{"compound": "CoPd7", "space_group": "I4/mmm", "system": "(101) surface, ending in Pd over Pd, Pd, Pd, Pd and Co and, on the other side, ending in Pd over Pd and Co", "method": "r2SCAN", "mean specific surface energy [J m-2]": 1.89, "mean tensile surface stress τ (in-plane average) [N/m]": 2.0}
{"compound": "Ag3Mg4(101) surface", "space_group": "I4/mmm, no. 139", "system": "terminated by Ag over Ag and Ag", "method": "r2SCAN", "E_vac − EF [eV]": 4.10}
{"compound": "Ga2GeO5", "space_group": "Pnnm, no. 58", "system": "neutral gallium vacancy, Wyckoff site 4g, x = 0.13, y = 0.36, z = 0, gallium-rich environment", "method": "r2SCAN", "E_f (unrelaxed) [eV]": 11.39, "ΔM_tot [μB]": 1}
{"compound": "CrB-type AlHf(010) surface", "space_group": "Cmcm, no. 63", "system": "terminated by Al over Hf", "method": "r2SCAN", "specific surface energy [J m-2]": 1.88}
{"compound": "FNbO3Zn(100) surface", "space_group": "C2/m, no. 12", "system": "terminated by O over Zn, from the bulk band edges", "method": "r2SCAN", "EA [eV]": 3.28}
{"compound": "NiIrF6", "space_group": "P-31c", "system": "(0001) surface, ending in half a plane of Ni over 3 F", "method": "r2SCAN", "specific surface energy [J m-2]": 0.67}
{"compound": "Ni(BF4)F", "space_group": "C2/c", "system": "(010) surface, ending in 2 F over B", "method": "r2SCAN+U", "bulk CBM minus lowest unoccupied surface-state energy [eV]": 0.55, "directionally averaged tensile surface stress [N/m]": 0.4}
{"compound": "α-Al2O3", "space_group": "R-3c", "system": "interstitial Ni, in the growth that favours it most", "method": "r2SCAN with HSE06 band edges", "formation energy for EF in the middle of the band gap [eV]": 5.38}
{"compound": "PrRh2Ge2", "space_group": "I4/mmm", "system": "(103) surface, ending in Rh over Ge", "method": "r2SCAN", "change in distance of the outermost Rh atoms from the slab midplane on relaxation [Å]": -0.37}
{"compound": "Al2Mg(001) surface", "space_group": "I4_1/amd, no. 141", "system": "terminated by MgAl over 2 Al", "method": "r2SCAN", "E_vac − EF [eV]": 3.86}
{"compound": "Sc2FeGe2", "space_group": "C2/m", "system": "(001) surface, ending in Sc over Ge", "method": "r2SCAN", "directionally averaged tensile surface stress [N/m]": 1.1}
{"compound": "CmBr3", "space_group": "Cmcm, no. 63", "method": "r2SCAN+rVV10", "1L electron affinity [eV]": 4.13, "layer thickness between outermost atomic planes [Å]": 4.33, "bulk interlayer spacing [Å]": 6.33, "closest interlayer contact distance [Å]": 3.87}
{"compound": "CsH4NO(011) surface", "space_group": "P2_1/c, no. 14", "system": "terminated by H (out of NH2O) over NHO (out of NH2O) and CsH", "method": "r2SCAN+rVV10", "occupied surface-state energy referenced to the valence band top [eV]": 1.02, "bulk CBM minus lowest unoccupied surface-state energy [eV]": 1.21, "directionally averaged tensile surface stress [N/m]": 0.1}
{"compound": "K2Pb(SO4)2 (potassium lead sulfate)", "space_group": "R-3m, no. 166", "system": "nitrogen-on-oxygen substitution, 6c lattice site at (0, 0, 0.33) in reduced coordinates", "method": "r2SCAN with HSE06 band edges", "(2+/1+) defect level above the top of the valence band [eV]": 1.53, "(2+/1+) defect level below the bottom of the conduction band [eV]": 4.53, "(1+/0) defect level above the top of the valence band [eV]": 1.60, "(1+/0) defect level below the bottom of the conduction band [eV]": 4.46, "(0/1-) defect level above the top of the valence band [eV]": 2.09, "(0/1-) defect level below the bottom of the conduction band [eV]": 3.97}
{"compound": "Ba2MgReO6", "space_group": "Fm-3m", "system": "(100) surface, ending in half a plane of Ba over O", "method": "r2SCAN", "directionally averaged tensile surface stress [N/m]": 1.7}
{"compound": "Ga5La3O14Sn", "space_group": "P321, no. 150", "system": "fluorine-on-oxygen substitution, 2d (1/3, 2/3, z) with z = 0.82, growth limit where the defect's ΔHf is lowest", "method": "r2SCAN with HSE06 band edges", "remark": "By its imaginary polar vibration the perfect crystal would distort at 0 K, and these numbers are for the undistorted form", "charge-state +1 formation energy (EF at the VB maximum) [eV]": -2.70, "charge-state 0 formation energy (EF at the VB maximum) [eV]": 2.22, "charge-state -1 formation energy (EF at the VB maximum) [eV]": 5.92}
{"compound": "defect chalcopyrite Al2HgSe4", "space_group": "I-4, no. 82", "system": "lithium-on-mercury substitution", "method": "r2SCAN with HSE06 band edges", "remark": "further charges may be stable", "zero-phonon line energy E_ZPL for capture of an electron by the defect with charge 0 [eV]": 1.72, "lattice reorganization energy λ (e⁻ capture, initial q = 0) [eV]": 0.58, "mean phonon energy ħω for electron capture at q = 0 [meV]": 30, "lower-bound Huang-Rhys factor for capture of an electron by the defect with charge 0": 19.4, "classical barrier for electron capture by multiphonon emission at a center of charge 0 [eV]": 0.56, "luminescence peak if a centre of charge 0 captures an electron radiatively [eV]": 1.14}
{"compound": "SnSO4 (stannous sulfate)", "space_group": "P-1, no. 2", "system": "(001) slab, terminated by a half layer of O over S", "method": "r2SCAN+rVV10", "specific surface energy [J m-2]": 0.40}
{"compound": "Ba2HfS2Se2", "space_group": "I4/mmm, no. 139", "system": "aluminum-on-hafnium substitution", "method": "r2SCAN+rVV10 with HSE06 band edges", "remark": "further charges may be stable", "(0/1-) defect level above the top of the valence band [eV]": 0.41, "(0/1-) defect level below the bottom of the conduction band [eV]": 0.99}
{"compound": "alpha-tin monoselenide", "space_group": "Pnma, no. 62", "system": "fluorine-on-selenium substitution", "method": "r2SCAN+rVV10 with HSE06 band edges", "remark": "further charges may be stable", "(1+/1-) defect level above the top of the valence band [eV]": 0.97, "(1+/1-) defect level below the bottom of the conduction band [eV]": 0.08}
{"compound": "As2CaFeO10Zn(010) surface", "space_group": "P-1, no. 2", "system": "terminated by O over Fe (out of CaFe) and O, from the bulk band edges", "method": "HSE06", "ionization potential (IP) [eV]": 8.46}
{"compound": "Cd2O5U(100) surface", "space_group": "C2/c, no. 15", "system": "terminated by O over Cd", "method": "r2SCAN", "specific surface energy [J m-2]": 0.72}
{"compound": "C2H5KN3O4PS", "space_group": "P-1", "system": "neutral P vacancy, P-rich", "method": "r2SCAN+rVV10", "E_f (unrelaxed) [eV]": 12.53, "ΔM_tot [μB]": 1}
{"compound": "Ag2BInS4(110) surface", "space_group": "I-4, no. 82", "system": "terminated by AgBS2 over S and, on the other side, terminated by S over AgIn", "method": "r2SCAN", "mean specific surface energy [J m-2]": 0.38, "mean tensile surface stress τ (in-plane average) [N/m]": 0.6}